Calculated properties

Crystal  System  Theory  Isotropic ¹³C hyperfine coupling a [MHz]  Axial ¹³C hyperfine coupling b (A∥ = a + 2b) [MHz]  Net spin on the atom (in its Voronoi cell) [electrons]  Net s spin on the atom (in its PAW sphere) [electrons]  Net p spin on the atom (in its PAW sphere) [electrons]
4H-SiC  carbon monovacancy paired with a vanadium atom occupying a silicon lattice site, 4H polytype, charge -2, spin 1/2, on the hexagonal site of C and the quasi-cubic site of Si, about Cs symmetry, nucleus: C with 3 Si at 1.84 to 1.85 Å and 1 V at 2.12 Å, 2.12 Å from the atom with the most spin, mean of 2 alike  HSE06  -12.2  1.14  0.002  -0.002  -0.007